Calculated properties

DFT (r2SCAN) gives Sr2GdO4 (Pbam) a J_s of 0.62 T and a Fermi-level spin polarization of 100 %.